formula  symmetry  case  method  remark  γ_surf [J m-2]
(11-20)-oriented MoSi3C4 surface  P3m1  6.2-Å-thick slab  DFT (PBE)  -  2.21
(100)-oriented PbSnSe2 surface  P4/nmm  4.3-Å-thick slab  SevenNet-0 (machine-learned potential)  -  0.13
(001)-oriented GeO2 surface  I41/amd  4.6-Å-thick slab  DFT (PBEsol)  -  1.87
(11-20)-oriented Ti3Pt3Ge2Si surface  P3m1  6.3-Å-thick slab  DFT (PBE)  -  1.95
(001)-oriented Rh2Al9 surface  P21/c  8.6-Å-thick slab  SevenNet-0 (machine-learned potential)  -  1.02
(111)-oriented K2S surface  Fm-3m  12.9-Å-thick slab  CHGNet 0.3.0 (machine-learned potential)  -  0.10
(11-20)-oriented HgZnSSe surface  P3m1  6.0-Å-thick slab  PW91  doubtful: it includes the strain energy of another functional's geometry  0.11
(110)-oriented CsCl-type NiAl surface  -  16.4-Å-thick slab  PET-MAD-S 1.6 (machine-learned potential)  -  1.63
(11-20)-oriented Zn5S2Te3 surface  R3m  8.2-Å-thick slab  DFT-LDA  doubtful: it includes the strain energy of another functional's geometry  0.35
beta-Ge3N4  P63/m  (0001) surface, 6.2 Å film  PET-OMAD-S+D3(BJ) (machine-learned potential)  -  2.34
InGaAsSb  P3m1  (11-20) surface, 8.7 Å film  PBE+D4  doubtful: it includes the strain energy of another functional's geometry  0.58
(110)-oriented WGeSi surface  I4mm  13.8-Å-thick slab  DFT (PBE)  doubtful: it includes the strain energy of another functional's geometry  1.95